{"compound": "As + Sb system (two neutral atoms in free space)", "system": "positive sign corresponds to δ+ on Sb, lowest electronic state obtained", "method": "scalar-relativistic r²SCAN", "dipole moment with the atoms 1.3 Å apart [D]": 0.51, "dipole moment with the atoms 1.4 Å apart [D]": 0.55, "dipole moment with the atoms 1.5 Å apart [D]": 0.60, "dipole moment with the atoms 1.6 Å apart [D]": 0.66, "dipole moment with the atoms 1.8 Å apart [D]": 0.77, "dipole moment with the atoms 2 Å apart [D]": 0.85}
{"compound": "elementary step Mo(NH3)Cl4* → Mo(HCl)(NH2)Cl3* on β-Mo2N(001) with Mo/N termination", "method": "rev-vdW-DF2", "transition-state N–H bond length for the bond being broken [Å]": 1.60, "chlorine-hydrogen distance in the activated complex (bond being formed) [Å]": 1.41, "rigid-slab imaginary frequency at the first-order saddle point, given as a positive number [1/cm]": 204, "total net Bader charge of the adsorbed species in the TS geometry [e]": -1.11, "zero-point energy correction to the forward activation energy [eV]": -0.17}
{"compound": "clean copper (111) surface", "system": "(diisopropylamino)silane adsorbed on a full inhibitor layer of aniline (bound by aniline → C6H6N* + ½ H2; 5.4 per nm²), less one molecule per cell,, cell footprint 1.48 nm², gas pressure set to 10 Pa", "method": "transition-state theory on r²SCAN+rVV10", "remark": "not checked against measurements; with estimated vibrations", "lg θeq for molecular adsorption at 250 °C, with no reactions considered": -10.7}
{"compound": "amorphous HfO2 with 6.7 OH/nm²", "system": "reaction O-H* + Hf(MeCp)2Me2 → O-Hf(MeCp)2Me* + CH4 (Hf(MeCp)2Me2 = dimethylbis(methylcyclopentadienyl)hafnium), cell footprint 1.19 nm², gas pressure set to 10 Pa", "method": "transition-state theory on optB88-vdW//r²SCAN+rVV10", "remark": "r2SCAN+rVV10 missed its lab check on sticking probabilities; a higher saddle may lie on the way; an approximate top, which may be no true saddle; crowded by its periodic images; one patch of a glass that a learned potential made", "log10 of the net rate per site in s⁻¹ at 150 °C, ignoring competing reactions": 0.5, "log10 of the net rate per site in s⁻¹ at 250 °C, ignoring competing reactions": 2.1, "log10 of the net rate per site in s⁻¹ at 350 °C, ignoring competing reactions": 1.4, "log10 of the net rate per site in s⁻¹ at 450 °C, ignoring competing reactions": 0.8}
{"compound": "As_Ir in the outermost atomic layer of Ir(100)", "system": "As does not stay on-site when relaxed", "method": "BEEF-vdW on rescaled rev-vdW-DF2 geometries", "remark": "the same calculation in rev-vdW-DF2 missed its lab check on pure metals; the real surface reconstructs, unlike this one", "substitutional impurity formation energy (μ_As set by gaseous AsH3 minus 3/2 H2, μ_Ir by bulk solid Ir) [eV]": -2.24, "E_seg (vs. equivalent site 3.8 Å deep, negative when this site is preferred) [eV]": -3.00}
{"compound": "iPrOH adsorbed on Mo(110), with half a layer of O in threefold hollows (2×1)", "system": "molecular adsorption, coverage 0.89 nm⁻²", "method": "r²SCAN+rVV10", "shortest bond from adsorbate O to surface Mo [Å]": 2.35, "largest change in C-O bond length on adsorption [Å]": 0.056, "largest change in O-H bond length on adsorption [Å]": 0.013, "largest Δr(C–C) upon adsorption [Å]": -0.010}
{"compound": "methylated a-SiO2 (SiOCH model) with 2.8 Si-CH3 and 1.4 OH per nm²", "system": "reaction Ru(tmm)(CO)3 → Ru(tmm)(CO)2* + CO (Ru(tmm)(CO)3 = tricarbonyl(trimethylenemethane)ruthenium) at a full inhibitor layer of pivalic acid (bound by tBuCOOH + OH* → C5H9O2* + H2O; 0.7 per nm²), cell footprint 1.45 nm²", "method": "ωB97M-V//r²SCAN+rVV10", "remark": "not checked against measurements; one patch of a glass that a learned potential made; the slab may have a lower form", "reaction energy from the separated reactants to the separated products [eV]": 0.92}
{"compound": "free-standing MoSi2N4 monolayer with Nb at the Mo site", "method": "r²SCAN+rVV10", "remark": "such values missed their lab check", "E(0/-) - E_VBM [eV]": 0.46, "E_CBM - E(0/-) [eV]": 1.45, "position of the 0/-1 defect transition level relative to E_vac [eV]": -5.02}
{"compound": "Nb", "space_group": "Im-3m", "system": "Co at a substitutional site", "method": "optB86b-vdW on r²SCAN geometries", "magnetic moment on the Co atom [μB]": 0.0}
{"compound": "the aqueous equilibrium [Pb(H2O)6]²⁺ + NO3⁻ ⇌ [Pb(NO3)(H2O)4]⁺ + 2 H2O", "system": "ligand, in any protonation state: nitrate", "method": "LC-ωPBE-D3(BJ)/SMD//B3LYP-D4 with no outer waters", "remark": "the same calculation in ωB97M-V/SMD missed its lab check; the method's mean absolute error on like measurements is 8.8 log units", "decadic logarithm of the complexation constant at 25 °C": 0.9}
{"compound": "antipolar orthorhombic (Pbca) ZrO2 with Si on 6.25% of the cation sites", "system": "clamped to the polar phase's (001) plane at -3% biaxial strain, in its own lowest orientation, one quasi-random Zr30Si2O64 cell", "method": "LDA", "remark": "not checked against measurements", "shortest pseudocubic lattice parameter [Å]": 4.854, "length of the middle pseudocubic axis [Å]": 5.080, "longest edge of the pseudocubic cell [Å]": 5.201}
{"compound": "gas-phase dissociative ionization e⁻ + ZnEt(OEt) → Zn(OEt)⁺ + C2H5 + 2 e⁻", "method": "PBE0-D3(BJ)//ωB97X-D3(BJ)", "remark": "not checked against measurements", "minimum energy thermochemically required for the reaction at 0 K [eV]": 10.99}
{"compound": "Si", "space_group": "Fd-3m", "system": "in uniaxial strain normal to (111), lateral lattice held", "method": "r2SCAN", "remark": "not checked against measurements", "ideal strength under uniaxial strain (first maximum of the true stress) [GPa]": 20.9, "engineering tensile strain at peak stress [%]": 18, "ratio of theoretical strength to longitudinal modulus": 0.101}
{"compound": "the gas-phase dissociative ionization e⁻ + IrCl(CO)3 → Ir(CO)3⁺ + Cl + 2 e⁻", "method": "B2GP-PLYP-D3(BJ)//ωB97X-D3(BJ)", "remark": "not checked against measurements", "minimum energy thermochemically required for the reaction at 0 K [eV]": 11.73}
{"compound": "the aqueous cleavage of the Al-O bond of [Al(OH)3-OSi(OH)3]⁻ (a cluster model of a silicate of Al) by water", "system": "3 further explicit waters, in pure water, hydrolysis", "method": "ωB97M-V/C-PCM//B3LYP-D4", "remark": "this method missed its lab check; the change with temperature is unreliable; the metal has fewer neighbors than in many solids, so may react far more easily than its film; the metal may hold too few waters; ωB97M-V's barriers on metals are below measured ones; forms with a further bridge, which can be much lower, were left out", "log10 of the per-bond transition state theory rate in s⁻¹ at 80 °C in pure H2O": 1.8, "log10 of the per-bond transition state theory rate in s⁻¹ at 160 °C in pure H2O": 1.9}
{"compound": "HfV2H4", "space_group": "I41/a", "system": "r²SCAN geometry", "method": "HSE06 + Boltzmann transport with a constant mean free path", "remark": "the same calculation in r2SCAN missed its lab check", "ordinary Hall coefficient R0 at 295 K in a weak field parallel to a (negative for electron-like carriers) [×10⁻¹⁰ m³/C]": 0.630, "low-field ordinary Hall coeff. (295 K, B ∥ c, n-type negative) [×10⁻¹⁰ m³/C]": -3.77, "ordinary Hall coefficient R0 in the weak-field limit at 295 K, averaged over directions (negative for electron-like carriers) [×10⁻¹⁰ m³/C]": -0.835}